First-principles data

| compound | space group | case | method | remark | result | experiment |
|---|---|---|---|---|---|---|
| BPt | Pnma | with the lattice vectors of CoB | GGA-PBEsol | - | computed bandgap energy 0.00 eV | - |
| cubic BaTiO3 | Pm-3m | - | GGA-PBE | - | computed bandgap energy 1.76 eV | band gap = 3.41 eV (thermal gap from high-temperature equilibrium conductivity (above 600 C), conductivity minimum vs PO2) |
| HfN₄Ti₃ | P6̄m2 | - | SCAN | doubtful: the k-mesh, or the interpolation on it, may be too coarse | density of states N(E) averaged over approximately EF ± 0.2 eV 0.311 states/eV per atom | - |
| AlN₄Sc₂Y | I4/mmm | - | GGA-PBEsol | without LO-TO splitting | highest-frequency Γ mode without LO–TO splitting 539 cm^-1 | - |
| AlBiS₃ | R3c | - | PET-OMat-S (machine-learned potential) | - | V/N 21.8 Å³ per atom | - |
| Cu₂Te | C2/c | - | RPBE | - | E_f 0.05 eV/atom | Cu2Te (phase not stated): formation enthalpy = -10 kcal/mol (298 K) |
| Rb2Sr8Si3S5 | Fmm2 | - | GGA-PBE | doubtful | density of states N(E) averaged over approximately EF ± 0.4 eV 0.470 states/eV per atom | - |
| MnFeCo3Ni3 | R-3m | - | MACE-MPA-0 (machine-learned potential) | - | E_f -0.04 eV/atom | - |